Calculated properties

At the PBEsol on HSE06 geometries level, Y substituting for Al paired with the Al vacancy (Y_Al–V_Al) in wurtzite aluminium nitride (charge -1, spin 1, about Cs symmetry, nucleus: N with 2 Al at 1.78 to 1.79 Å and 1 Y at 2.10 Å, 3.16 Å from the atom with the most spin) (remark: the sign means little, as η is near 1) shows a ¹⁴N nuclear quadrupole coupling constant of 2.92 MHz. At the r²SCAN on HSE06 geometries level, C substituting for B paired with Mg substituting for B (C_B–Mg_B) in h-boron nitride (at the measured lattice, charge -1, spin 1/2, about C1 symmetry, nucleus: N with 1 C at 1.41 Å and 2 B at 1.43 to 1.46 Å, 1.41 Å from the atom with the most spin) (remark: this charge is never the stable one) shows a ¹⁴N nuclear quadrupole coupling constant of 1.88 MHz and a N↑ − N↓ in the atom's Voronoi cell of 0.013 electrons. According to r²SCAN on HSE06 geometries, Al substituting for Ga paired with Mn substituting for Ga (Al_Ga–Mn_Ga) in wurtzite gallium mononitride (charge -1, spin 5/2, about C1 symmetry, nucleus: N with 3 Ga at 1.90 to 1.91 Å and 1 Mn at 2.08 Å, 2.08 Å from the atom with the most spin) has a ¹⁴N nuclear quadrupole coupling constant of -1.49 MHz and a N↑ − N↓ in the atom's Voronoi cell of 0.076 electrons.